DFT results

HSE06 hybrid DFT gives interstitial Pt in zinc-blende GaAs (F-43m) (charge +1, spin 1/2, about C1 symmetry, nucleus: As with 4 Ga at 2.41 to 2.47 Å, 3.93 Å from the atom with the most spin) a ⁷⁵As nuclear quadrupole coupling constant of 28.8 MHz, a quadrupole asymmetry parameter of 0.35, a Voronoi atomic spin population ρ of 0.028 electrons, a local s-channel spin population (PAW-sphere projection) of 0.001 electrons and a PAW-sphere p spin population of the atom of 0.016 electrons.